First-principles data

| Crystal | Case | Functional | Remark | Result |
|---|---|---|---|---|
| Si0.5Ge0.5(100)-(2×1), with one Cl on each dimer atom | etch step (*Ge)(*Si)SiCl2 + HCl(g) → (*Si)SiCl3 + *GeH (HCl breaking the Si-Ge back bond; once the site has reacted with 1 Cl2), 1.22 nm² cell | r²SCAN+rVV10 | includes the strain of a crowded layer; one random arrangement of the alloy; other bonds change too | equilibrium length of the newly formed Si-Cl bond in the optimized product structure 2.05 Å; equilibrium length of the newly formed Ge-H bond in the optimized product structure 1.75 Å |
| LuF⁺ formation from gas-phase LuF2 (e⁻ + LuF2 → LuF⁺ + F + 2e⁻) | - | ωB97M-V//ωB97X-D3(BJ) | not checked against measurements | thermodynamic threshold energy at 0 K 12.92 eV |
| gas-phase reaction HfCl4(PH3) → HfCl4 + PH3 | - | a collision-limit estimate on ωB97M-V//PBE0-D3(BJ) | not checked against measurements | common logarithm of an upper bound on the high-pressure-limit rate constant in s⁻¹ at 200 °C 12.6 |
| isolated neutral Cl–K atom pair | lowest-energy electronic solution found, head-on encounter, energy as E_CM | scalar-relativistic MP2 | not checked against measurements | minimum approach distance at an energy of 1000 eV 0.4532 Å; minimum approach distance at an energy of 3000 eV 0.2927 Å |
| a-InGaZnO4 at a low density of 5.53 g/cm³ | Zn atom (bonded to 4 O; 3.15 Å from the defect) at an O vacancy (charge 0; the missing O was bonded to 1 In, 1 Ga and 1 Zn; nearest metals Ga at 1.6 Å, In at 1.8 Å, Zn at 1.9 Å, Zn at 3.1 Å and Zn at 3.1 Å) | HSE06 on r²SCAN geometries | such values missed their lab check; a learned potential made the glass; includes a lasting rearrangement of the glass | ⁶⁷Zn quadrupole coupling constant (C_Q) 23.5 MHz |
| a shorted capacitor of tetragonal (P4mm) BaTiO3 (001) between Pt(001) electrodes | 9 cation planes thick, ending in BaO, fcc Pt strained to fit the film, abrupt single-domain model, planes counted from the interface that the polarization points away from | r²SCAN+rVV10 | not checked against measurements | out-of-plane polar cation–anion displacement in cation layer 1 0.38 Å; out-of-plane polar cation–anion displacement in cation layer 2 0.15 Å; out-of-plane polar cation–anion displacement in cation layer 3 0.17 Å; out-of-plane polar cation–anion displacement in cation layer 4 0.17 Å; out-of-plane polar cation–anion displacement in cation layer 5 0.16 Å; out-of-plane polar cation–anion displacement in cation layer 6 0.17 Å |
| nitrogen incorporated in place of oxygen in an amorphous oxide of In, Ga and Zn in the atomic ratio 1:3:2 | original O-site coordination: Ga, Zn and In at 1.84, 1.89 and 2.16 Å, respectively | hybrid DFT (HSE06) | a learned potential made the glass; not checked against measurements, and a related check on crystals missed; the RPA puts such levels lower in energy; one site in one model; may include the glass's own relaxation | trap depth E_c − E_t (−/+) 1.10 eV |
| KNbO3 perovskite | (001) film at -1% biaxial strain, space group Cm, pseudocubic axes a ≤ b, single domain at 0 K and fixed strain | r²SCAN+rVV10 with PBEsol's Born charges and ε∞ | this method missed its lab check; functionals give different space groups; the cell is polar, so this may be a frozen ferroelectric's response; r2SCAN+rVV10 missed a lab check of how strain shifts anatase's soft mode | field-induced polarization perpendicular to the film at 1 MV/cm, for the softer field polarity 1.82 μC/cm2; capacitive energy density at 1 MV/cm (E ⊥ film plane, softer bias direction) 0.93 J/cm³ |